Calculated properties

At the optB88-vdW//rev-vdW-DF2 level, the overall reaction TiF4(g) + 4 SiH2Cl2(g) = TiSi2(s) + 2 SiF2(g) + 8 HCl(g) (remark: this method missed its lab check, putting depositions too far uphill) shows a ZPE-uncorrected reaction energy (electronic energies only) of 8.49 eV, a thermodynamic driving force as ΔG of reaction at 200 °C, each gas at 1 bar of 5.19 eV, a thermodynamic driving force as ΔG of reaction at 300 °C, each gas at 1 bar of 4.55 eV and a thermodynamic driving force as ΔG of reaction at 400 °C, each gas at 1 bar of 3.90 eV.
At the rev-vdW-DF2 level, the reaction Ir(EtCp)(chd)(g) + 3/2 O3(g) → Ir(s) + cyclo[C(CHCH3)CHCHCHCH](g) + C6H6(g) + 3/2 O2(g) + 3/2 H2O(g) (chd: 1,3-cyclohexadiene) (remark: this method missed its lab check, putting depositions too far uphill) shows a ZPE-uncorrected reaction energy (electronic energies only) of -5.16 eV, a thermodynamic driving force as ΔG of reaction at 200 °C, each gas at 1 bar of -7.19 eV, a thermodynamic driving force as ΔG of reaction at 300 °C, each gas at 1 bar of -7.60 eV and a thermodynamic driving force as ΔG of reaction at 400 °C, each gas at 1 bar of -8.00 eV.
According to r²SCAN+rVV10//rev-vdW-DF2, the reaction Ni(EtCp)2(g) + SiH3N(CH3)2(g) → NiSi(s) + 2 cyclo[C(CHCH3)CHCHCHCH](g) + CH3NCH2(g) + 3 H2(g) (remark: this method missed its lab check, putting depositions too far uphill) has a ZPE-uncorrected reaction energy (electronic energies only) of 2.55 eV, a thermodynamic driving force as ΔG of reaction at 200 °C, each gas at 1 bar of -0.51 eV, a thermodynamic driving force as ΔG of reaction at 300 °C, each gas at 1 bar of -1.03 eV and a thermodynamic driving force as ΔG of reaction at 400 °C, each gas at 1 bar of -1.56 eV.
At the RPBE//rev-vdW-DF2 level, the reaction 1/2 [CoCl2]2(g) + 5/6 Si3H8(g) → CoSi2(s) + 1/2 SiCl4(g) + 10/3 H2(g) (remark: this method missed its lab check, putting depositions too far uphill) shows a ZPE-uncorrected reaction energy (electronic energies only) of -3.20 eV, a thermodynamic driving force as ΔG of reaction at 200 °C, each gas at 1 bar of -4.17 eV, a thermodynamic driving force as ΔG of reaction at 300 °C, each gas at 1 bar of -4.35 eV and a thermodynamic driving force as ΔG of reaction at 400 °C, each gas at 1 bar of -4.53 eV.
At the optB88-vdW//rev-vdW-DF2 level, the reaction Sc(Me-amd)Cp2(g) + 2 SiHCl3(g) → ScSi(s) + SiCl4(g) + 5/2 CpH(g) + 1/4 C2H2(g) + HCN(g) + 5/4 H2(g) + 1/2 N2(g) + 2 HCl(g) (Me-amd: N,N'-dimethylacetamidinate) (remark: this method missed its lab check, putting depositions too far uphill) shows a ZPE-uncorrected reaction energy (electronic energies only) of 7.66 eV, a thermodynamic driving force as ΔG of reaction at 200 °C, each gas at 1 bar of 3.49 eV, a thermodynamic driving force as ΔG of reaction at 300 °C, each gas at 1 bar of 2.74 eV and a thermodynamic driving force as ΔG of reaction at 400 °C, each gas at 1 bar of 2.00 eV.
According to RPBE//rev-vdW-DF2, the reaction 5 MoO2Br2(g) + 18 SiH3N(CH3)2(g) → Mo5Si3(s) + 18 CH3NCH2(g) + 5 SiBr2(g) + 10 SiO(g) + 36 H2(g) (remark: this method missed its lab check, putting depositions too far uphill) has a ZPE-uncorrected reaction energy (electronic energies only) of 35.59 eV, a thermodynamic driving force as ΔG of reaction at 200 °C, each gas at 1 bar of 2.43 eV, a thermodynamic driving force as ΔG of reaction at 300 °C, each gas at 1 bar of -3.48 eV and a thermodynamic driving force as ΔG of reaction at 400 °C, each gas at 1 bar of -9.44 eV.
According to r²SCAN+rVV10//rev-vdW-DF2, the reaction Ni(tmeda)Cl2(g) + SiH(CH3)3(g) → Ni(s) + SiCl2(g) + 7/2 C2H2(g) + 2 HCN(g) + 17/2 H2(g) (tmeda: tetramethylethylenediamine) (remark: this method missed its lab check, putting depositions too far uphill) has a ZPE-uncorrected reaction energy (electronic energies only) of 18.64 eV, a thermodynamic driving force as ΔG of reaction at 200 °C, each gas at 1 bar of 7.53 eV, a thermodynamic driving force as ΔG of reaction at 300 °C, each gas at 1 bar of 5.68 eV and a thermodynamic driving force as ΔG of reaction at 400 °C, each gas at 1 bar of 3.81 eV.
At the r²SCAN+rVV10//rev-vdW-DF2 level, the reaction 3/4 ZrSi2(s) + SiHCl3(g) → 5/2 Si(s) + 3/4 ZrCl4(g) + 1/2 H2(g) (remark: this method missed its lab check, putting depositions too far uphill) shows a ZPE-uncorrected reaction energy (electronic energies only) of -0.46 eV, a thermodynamic driving force as ΔG of reaction at 200 °C, each gas at 1 bar of -0.63 eV, a thermodynamic driving force as ΔG of reaction at 300 °C, each gas at 1 bar of -0.66 eV and a thermodynamic driving force as ΔG of reaction at 400 °C, each gas at 1 bar of -0.69 eV.
According to r²SCAN+rVV10//rev-vdW-DF2, the reaction 11/8 Mo5Si3(s) + MoF6(g) → 21/8 Mo3Si(s) + 3/2 SiF4(g) (remark: this method missed its lab check, putting depositions too far uphill) has a ZPE-uncorrected reaction energy (electronic energies only) of -5.55 eV, a thermodynamic driving force as ΔG of reaction at 200 °C, each gas at 1 bar of -5.81 eV, a thermodynamic driving force as ΔG of reaction at 300 °C, each gas at 1 bar of -5.87 eV and a thermodynamic driving force as ΔG of reaction at 400 °C, each gas at 1 bar of -5.93 eV.
According to RPBE//rev-vdW-DF2, the reaction Cu(hfac)(cod)(g) + Al(CH3)3(g) → Cu(s) + Al(hfac)(CH3)2(g) + cod(g) + CH3(g) (cod: 1,5-cyclooctadiene, hfac: hexafluoroacetylacetonate) (remark: this method missed its lab check, putting depositions too far uphill) has a ZPE-uncorrected reaction energy (electronic energies only) of -0.28 eV, a thermodynamic driving force as ΔG of reaction at 200 °C, each gas at 1 bar of -1.03 eV, a thermodynamic driving force as ΔG of reaction at 300 °C, each gas at 1 bar of -1.17 eV and a thermodynamic driving force as ΔG of reaction at 400 °C, each gas at 1 bar of -1.31 eV.
According to RPBE//rev-vdW-DF2, the reaction ZrCp2Cl2(g) + 6 SiH3Cl(g) → ZrSi2(s) + 2 CpH(g) + 4 SiCl2(g) + 8 H2(g) (remark: this method missed its lab check, putting depositions too far uphill) has a ZPE-uncorrected reaction energy (electronic energies only) of 6.59 eV, a thermodynamic driving force as ΔG of reaction at 200 °C, each gas at 1 bar of 1.89 eV, a thermodynamic driving force as ΔG of reaction at 300 °C, each gas at 1 bar of 1.00 eV and a thermodynamic driving force as ΔG of reaction at 400 °C, each gas at 1 bar of 0.11 eV.
At the rev-vdW-DF2 level, the reaction Ni(iPr-amd)2(g) + 4 AlH3(N(CH3)3)(g) → NiAl3(s) + AlH2(iPr-amd)(g) + 4 N(CH3)3(g) + 2 CH3CHCH2(g) + CH3CN(g) + 9/2 H2(g) + NH3(g) (iPr-amd: N,N'-diisopropylacetamidinate) (remark: this method missed its lab check, putting depositions too far uphill) shows a ZPE-uncorrected reaction energy (electronic energies only) of -1.29 eV, a thermodynamic driving force as ΔG of reaction at 200 °C, each gas at 1 bar of -7.54 eV, a thermodynamic driving force as ΔG of reaction at 300 °C, each gas at 1 bar of -8.74 eV and a thermodynamic driving force as ΔG of reaction at 400 °C, each gas at 1 bar of -9.94 eV.
According to rev-vdW-DF2, the reaction Ti(CH3)2Cp2(g) + NH3(g) → TiN(s) + 2 CpH(g) + CH3(g) + CH4(g) (remark: this method missed its lab check, putting depositions too far uphill) has a ZPE-uncorrected reaction energy (electronic energies only) of 0.03 eV, a thermodynamic driving force as ΔG of reaction at 200 °C, each gas at 1 bar of -1.64 eV, a thermodynamic driving force as ΔG of reaction at 300 °C, each gas at 1 bar of -1.93 eV and a thermodynamic driving force as ΔG of reaction at 400 °C, each gas at 1 bar of -2.22 eV.
According to optB88-vdW//rev-vdW-DF2, the reaction Cu(P(CH3)3)(acac)(g) + 2 [AlH(CH3)2]2(g) → CuAl(s) + Al(acac)(CH3)2(g) + 2 Al(CH3)3(g) + P(CH3)3(g) + 2 H2(g) (acac: acetylacetonate) (remark: this method missed its lab check, putting depositions too far uphill) has a ZPE-uncorrected reaction energy (electronic energies only) of -1.29 eV, a thermodynamic driving force as ΔG of reaction at 200 °C, each gas at 1 bar of -3.31 eV, a thermodynamic driving force as ΔG of reaction at 300 °C, each gas at 1 bar of -3.70 eV and a thermodynamic driving force as ΔG of reaction at 400 °C, each gas at 1 bar of -4.08 eV.
According to RPBE//rev-vdW-DF2, the reaction 1/2 [RuCl2(CO)3]2(g) + Zn(C2H5)2(g) → Ru(s) + ZnCl2(g) + C2H4(g) + C2H6(g) + 3 CO(g) (remark: this method missed its lab check, putting depositions too far uphill) has a ZPE-uncorrected reaction energy (electronic energies only) of 1.06 eV, a thermodynamic driving force as ΔG of reaction at 200 °C, each gas at 1 bar of -2.21 eV, a thermodynamic driving force as ΔG of reaction at 300 °C, each gas at 1 bar of -2.84 eV and a thermodynamic driving force as ΔG of reaction at 400 °C, each gas at 1 bar of -3.45 eV.
At the optB88-vdW//rev-vdW-DF2 level, the reaction 2 Ni(iPr-dad)2(g) + 6 Al(CH3)3(g) → Ni2Al3(s) + 3 AlH(CH3)2(g) + 12 CH3CCH(g) + 8 HCN(g) + 41/2 H2(g) (iPr-dad: 1,4-diisopropyl-1,4-diazabutadiene) (remark: this method missed its lab check, putting depositions too far uphill) shows a ZPE-uncorrected reaction energy (electronic energies only) of 41.85 eV, a thermodynamic driving force as ΔG of reaction at 200 °C, each gas at 1 bar of 11.95 eV, a thermodynamic driving force as ΔG of reaction at 300 °C, each gas at 1 bar of 6.91 eV and a thermodynamic driving force as ΔG of reaction at 400 °C, each gas at 1 bar of 1.83 eV.
According to rev-vdW-DF2, the reaction 13/5 Ti5Si3(s) + SiHCl3(g) → 11/5 Ti5Si4(s) + 3/2 TiCl2(s) + 1/2 TiH2(s) (remark: not checked against measurements) has a ZPE-uncorrected reaction energy (electronic energies only) of -3.47 eV, a thermodynamic driving force as ΔG of reaction at 200 °C, each gas at 1 bar of -2.26 eV, a thermodynamic driving force as ΔG of reaction at 300 °C, each gas at 1 bar of -2.03 eV and a thermodynamic driving force as ΔG of reaction at 400 °C, each gas at 1 bar of -1.79 eV.
According to rev-vdW-DF2, the reaction MoCp2Cl2(g) + 2 CH3CH2OH(g) → Mo(s) + 2 CpH(g) + 2 CH3CHO(g) + 2 HCl(g) (remark: this method missed its lab check, putting depositions too far uphill) has a ZPE-uncorrected reaction energy (electronic energies only) of 2.97 eV, a thermodynamic driving force as ΔG of reaction at 200 °C, each gas at 1 bar of 0.17 eV, a thermodynamic driving force as ΔG of reaction at 300 °C, each gas at 1 bar of -0.32 eV and a thermodynamic driving force as ΔG of reaction at 400 °C, each gas at 1 bar of -0.80 eV.
According to optB88-vdW//rev-vdW-DF2, the reaction Ni(iPr-amd)2(g) + 1/2 [Al(N(CH3)2)3]2(g) → NiAl(s) + 2 CH3CH(CH3)NC(CH3)NC(CH3)CH3(g) + 3/2 HN(CH3)2(g) + 3/2 CH3NCH2(g) + H2(g) (iPr-amd: N,N'-diisopropylacetamidinate) (remark: this method missed its lab check, putting depositions too far uphill) has a ZPE-uncorrected reaction energy (electronic energies only) of 3.35 eV, a thermodynamic driving force as ΔG of reaction at 200 °C, each gas at 1 bar of -0.89 eV, a thermodynamic driving force as ΔG of reaction at 300 °C, each gas at 1 bar of -1.67 eV and a thermodynamic driving force as ΔG of reaction at 400 °C, each gas at 1 bar of -2.44 eV.
According to optB88-vdW//rev-vdW-DF2, the reaction Ni(tmeda)Cl2(g) + 8/3 SiH3N(CH3)2(g) → NiSi2(s) + tmeda(g) + 2/3 SiHCl3(g) + 8/3 HN(CH3)2(g) + 7/3 H2(g) (tmeda: tetramethylethylenediamine) (remark: this method missed its lab check, putting depositions too far uphill) has a ZPE-uncorrected reaction energy (electronic energies only) of -1.14 eV, a thermodynamic driving force as ΔG of reaction at 200 °C, each gas at 1 bar of -2.96 eV, a thermodynamic driving force as ΔG of reaction at 300 °C, each gas at 1 bar of -3.33 eV and a thermodynamic driving force as ΔG of reaction at 400 °C, each gas at 1 bar of -3.70 eV.
At the rev-vdW-DF2 level, the reaction Ru(acac)3(g) + Al(CH3)3(g) → RuAl(s) + Hacac(g) + 2 CH3CCC(CH3)O(g) + 3/2 HCHO(g) + 3/2 CH4(g) + 1/2 H2O(g) (Hacac: acetylacetone (enol), acac: acetylacetonate) (remark: this method missed its lab check, putting depositions too far uphill) shows a ZPE-uncorrected reaction energy (electronic energies only) of 3.40 eV, a thermodynamic driving force as ΔG of reaction at 200 °C, each gas at 1 bar of -0.41 eV, a thermodynamic driving force as ΔG of reaction at 300 °C, each gas at 1 bar of -1.14 eV and a thermodynamic driving force as ΔG of reaction at 400 °C, each gas at 1 bar of -1.86 eV.
At the rev-vdW-DF2 level, the reaction 7/3 Ru(s) + Ru(hfac)2(CO)2(g) → 9 C(s) + 10/3 RuF3(g) + 3 CO2(g) + 2 HF(g) (hfac: hexafluoroacetylacetonate) (remark: this method missed its lab check, putting depositions too far uphill) shows a ZPE-uncorrected reaction energy (electronic energies only) of 6.53 eV, a thermodynamic driving force as ΔG of reaction at 200 °C, each gas at 1 bar of -0.19 eV, a thermodynamic driving force as ΔG of reaction at 300 °C, each gas at 1 bar of -1.48 eV and a thermodynamic driving force as ΔG of reaction at 400 °C, each gas at 1 bar of -2.76 eV.
According to optB88-vdW//rev-vdW-DF2, the net deposition reaction WBr5 (g) + 5⁄4 N2H4 (g) -> W (s) + 5⁄4 N2 (g) + 5 HBr (g) (remark: this method missed its lab check, putting depositions too far uphill) has a ZPE-uncorrected reaction energy (electronic energies only) of 0.88 eV, a thermodynamic driving force as ΔG of reaction at 200 °C, each gas at 1 bar of -2.32 eV, a thermodynamic driving force as ΔG of reaction at 300 °C, each gas at 1 bar of -2.85 eV and a thermodynamic driving force as ΔG of reaction at 400 °C, each gas at 1 bar of -3.38 eV.
At the RPBE//rev-vdW-DF2 level, the reaction Co(acac)2(g) + 8 O2(g) → Co(s) + 10 CO2(g) + 7 H2(g) (acac: acetylacetonate) (remark: this method missed its lab check, putting depositions too far uphill) shows a ZPE-uncorrected reaction energy (electronic energies only) of -30.64 eV, a thermodynamic driving force as ΔG of reaction at 200 °C, each gas at 1 bar of -36.33 eV, a thermodynamic driving force as ΔG of reaction at 300 °C, each gas at 1 bar of -37.27 eV and a thermodynamic driving force as ΔG of reaction at 400 °C, each gas at 1 bar of -38.23 eV.
At the rev-vdW-DF2 level, the reaction Pt(CH3)2(cod)(g) + 10 NH3(g) → Pt(s) + 10 HCN(g) + 19 H2(g) (cod: 1,5-cyclooctadiene) (remark: this method missed its lab check, putting depositions too far uphill) shows a ZPE-uncorrected reaction energy (electronic energies only) of 22.19 eV, a thermodynamic driving force as ΔG of reaction at 200 °C, each gas at 1 bar of 6.40 eV, a thermodynamic driving force as ΔG of reaction at 300 °C, each gas at 1 bar of 4.00 eV and a thermodynamic driving force as ΔG of reaction at 400 °C, each gas at 1 bar of 1.55 eV.
At the r²SCAN+rVV10//rev-vdW-DF2 level, the reaction Cu(hfac)(vtms)(g) → SiO2(s) + Cu(s) + 33/4 C(s) + 7/4 CH4(g) + 6 HF(g) (hfac: hexafluoroacetylacetonate, vtms: vinyltrimethylsilane, SiC5H12) (remark: this method missed its lab check, putting depositions too far uphill) shows a ZPE-uncorrected reaction energy (electronic energies only) of -8.83 eV, a thermodynamic driving force as ΔG of reaction at 200 °C, each gas at 1 bar of -13.00 eV, a thermodynamic driving force as ΔG of reaction at 300 °C, each gas at 1 bar of -13.80 eV and a thermodynamic driving force as ΔG of reaction at 400 °C, each gas at 1 bar of -14.59 eV.
According to r²SCAN+rVV10//rev-vdW-DF2, the reaction Ti(CH3)2Cp2(g) + SiH3N(CH3)2(g) → TiSi(s) + 16/7 CpH(g) + HN(CH3)2(g) + H2(g) + 4/7 CH4(g) (remark: this method missed its lab check, putting depositions too far uphill) has a ZPE-uncorrected reaction energy (electronic energies only) of 1.14 eV, a thermodynamic driving force as ΔG of reaction at 200 °C, each gas at 1 bar of -0.74 eV, a thermodynamic driving force as ΔG of reaction at 300 °C, each gas at 1 bar of -1.12 eV and a thermodynamic driving force as ΔG of reaction at 400 °C, each gas at 1 bar of -1.48 eV.
According to rev-vdW-DF2, the reaction 8/3 CoAl(s) + Co(tmeda)Cl2(g) → 2 AlN(s) + 11/3 Co(s) + 2 C(s) + 1/3 [AlCl3]2(g) + 4 CH4(g) (tmeda: tetramethylethylenediamine) (remark: this method missed its lab check, putting depositions too far uphill) has a ZPE-uncorrected reaction energy (electronic energies only) of -6.90 eV, a thermodynamic driving force as ΔG of reaction at 200 °C, each gas at 1 bar of -9.40 eV, a thermodynamic driving force as ΔG of reaction at 300 °C, each gas at 1 bar of -9.83 eV and a thermodynamic driving force as ΔG of reaction at 400 °C, each gas at 1 bar of -10.26 eV.
According to r²SCAN+rVV10//rev-vdW-DF2, the reaction 11 HfCpCl3(g) + 1/2 Si2Cl6(g) → Hf2Si(s) + 9 HfCl4(g) + 55/2 C2H2(g) (remark: this method missed its lab check, putting depositions too far uphill) has a ZPE-uncorrected reaction energy (electronic energies only) of 73.37 eV, a thermodynamic driving force as ΔG of reaction at 200 °C, each gas at 1 bar of 50.80 eV, a thermodynamic driving force as ΔG of reaction at 300 °C, each gas at 1 bar of 46.67 eV and a thermodynamic driving force as ΔG of reaction at 400 °C, each gas at 1 bar of 42.52 eV.
At the RPBE//rev-vdW-DF2 level, the reaction Rh(Me-amd)(CO)2(g) + 2 H2O(g) → Rh(s) + CH3NC(CH3)NCH2(g) + 2 CO2(g) + 5/2 H2(g) (Me-amd: N,N'-dimethylacetamidinate) (remark: this method missed its lab check, putting depositions too far uphill) shows a ZPE-uncorrected reaction energy (electronic energies only) of 1.01 eV, a thermodynamic driving force as ΔG of reaction at 200 °C, each gas at 1 bar of -0.76 eV, a thermodynamic driving force as ΔG of reaction at 300 °C, each gas at 1 bar of -1.02 eV and a thermodynamic driving force as ΔG of reaction at 400 °C, each gas at 1 bar of -1.29 eV.
According to rev-vdW-DF2, MoF5(g) + 13/2 Si2Cl6(g) → MoSi2(s) + 39/4 SiCl4(g) + 5/4 SiF4(g) (remark: this method missed its lab check, putting depositions too far uphill) has a ZPE-uncorrected reaction energy (electronic energies only) of -7.55 eV, a thermodynamic driving force as ΔG of reaction at 200 °C, each gas at 1 bar of -9.11 eV, a thermodynamic driving force as ΔG of reaction at 300 °C, each gas at 1 bar of -9.39 eV and a thermodynamic driving force as ΔG of reaction at 400 °C, each gas at 1 bar of -9.65 eV.
According to r²SCAN+rVV10//rev-vdW-DF2, the growth of solid Ti5Si3 from vapor-phase reactants (5 Ti(CH3)Cl3 + 21 SiH3Cl → Ti5Si3 + 18 SiH2Cl2↑ + 11 H2↑ + 5 CH4↑) (remark: this method missed its lab check, putting depositions too far uphill) has a ZPE-uncorrected reaction energy (electronic energies only) of -4.77 eV, a thermodynamic driving force as ΔG of reaction at 200 °C, each gas at 1 bar of -7.67 eV, a thermodynamic driving force as ΔG of reaction at 300 °C, each gas at 1 bar of -8.31 eV and a thermodynamic driving force as ΔG of reaction at 400 °C, each gas at 1 bar of -8.95 eV.